Calculated properties

According to r2SCAN+rVV10, K3La3USe8 [R-3m] has a Vzz(K) of -1.03 ×10²¹ V/m², a quadrupole asymmetry parameter for potassium of 0.11, an absolute value of the nuclear quadrupole coupling constant of potassium of 1.50 MHz, a highest pure quadrupole resonance frequency of potassium of 0.753 MHz, a Vzz(La) of 5.63 ×10²¹ V/m² and a quadrupole asymmetry parameter for lanthanum of 0.29. According to r2SCAN+rVV10, FrMgSbTe3 [P21/m] has a Vzz(Sb) of -7.22 ×10²¹ V/m², a quadrupole asymmetry parameter for antimony of 0.12, an absolute value of the nuclear quadrupole coupling constant of antimony of 94.8 MHz and a highest pure quadrupole resonance frequency of antimony of 28.4 MHz. According to r2SCAN+U, Ni2 O4 Pd1 [Cmmm] has a Vzz(Ni) of 1.24 ×10²¹ V/m², a quadrupole asymmetry parameter for nickel of 0.31, an absolute value of the nuclear quadrupole coupling constant of nickel of 4.84 MHz and a highest pure quadrupole resonance frequency of nickel of 2.46 MHz. At the r2SCAN level, Au5 In1 Zn4 [P4/mmm] shows a Vzz(In) of -2.02 ×10²¹ V/m², a quadrupole asymmetry parameter for indium of 0.00, an absolute value of the nuclear quadrupole coupling constant of indium of 37.7 MHz and a highest pure quadrupole resonance frequency of indium of 6.28 MHz. According to r2SCAN, Fe6 Nb1 V5 [Cmmm] has a Vzz(Nb) of 0.63 ×10²¹ V/m², a quadrupole asymmetry parameter for niobium of 0.45, an absolute value of the nuclear quadrupole coupling constant of niobium of 4.89 MHz and a highest pure quadrupole resonance frequency of niobium of 0.801 MHz. At the r2SCAN level, Ge1 La1 Pd1 Si1 [Cmcm] shows a Vzz(La) of 2.81 ×10²¹ V/m², a quadrupole asymmetry parameter for lanthanum of 0.87, an absolute value of the nuclear quadrupole coupling constant of lanthanum of 14.0 MHz, a highest pure quadrupole resonance frequency of lanthanum of 2.76 MHz, a Vzz(Pd) of 1.16 ×10²¹ V/m² and a quadrupole asymmetry parameter for palladium of 0.30. According to r2SCAN+rVV10, C₁₁H₁₈CdO₁₀ [P1̄] has a Vzz(Cd) of 6.85 ×10²¹ V/m² and a quadrupole asymmetry parameter for cadmium of 0.44. According to r2SCAN, ordered Hf₀.₅Ti₀.₅Ta₀.₅Nb₀.₅ [P4mm] has a Vzz(Hf) of -7.12 ×10²¹ V/m², a quadrupole asymmetry parameter for hafnium of 0.00, an absolute value of the nuclear quadrupole coupling constant of hafnium of 580 MHz, a highest pure quadrupole resonance frequency of hafnium of 124 MHz, a Vzz(Ti) of 0.42 ×10²¹ V/m² and a quadrupole asymmetry parameter for titanium of 0.00. According to r2SCAN, Cs3 O8 S2 Tl1 [P3̄m1] has a Vzz(Tl) of 2.04 ×10²¹ V/m², a quadrupole asymmetry parameter for thallium of 0.00, a Vzz(S) of -1.30 ×10²¹ V/m², a quadrupole asymmetry parameter for sulfur of 0.00, an absolute value of the nuclear quadrupole coupling constant of sulfur of 2.19 MHz and a highest pure quadrupole resonance frequency of sulfur of 1.09 MHz. According to r2SCAN+rVV10, C₂₈H₂₀CuN₆O₈S₂ [P1̄] has a Vzz(Cu) of -7.09 ×10²¹ V/m², a quadrupole asymmetry parameter for copper of 0.54, an absolute value of the nuclear quadrupole coupling constant of copper of 37.7 MHz, a highest pure quadrupole resonance frequency of copper of 19.7 MHz, a Vzz(S) of -18.8 ×10²¹ V/m² and a quadrupole asymmetry parameter for sulfur of 0.99. At the r2SCAN+rVV10 level, Ge1 Mg1 Se3 [P2₁/m] shows a Vzz(Mg) of 1.73 ×10²¹ V/m², a quadrupole asymmetry parameter for magnesium of 0.10, an absolute value of the nuclear quadrupole coupling constant of magnesium of 8.32 MHz, a highest pure quadrupole resonance frequency of magnesium of 2.49 MHz, a Vzz(Ge) of -6.86 ×10²¹ V/m² and a quadrupole asymmetry parameter for germanium of 0.23. At the r2SCAN+U level, CoSc2TiO6 [R3] shows a Vzz(Co) of 8.91 ×10²¹ V/m², a quadrupole asymmetry parameter for cobalt of 0.00, an absolute value of the nuclear quadrupole coupling constant of cobalt of 90.5 MHz, a highest pure quadrupole resonance frequency of cobalt of 19.4 MHz, a Vzz(Ti) of 1.78 ×10²¹ V/m² and a quadrupole asymmetry parameter for titanium of 0.00.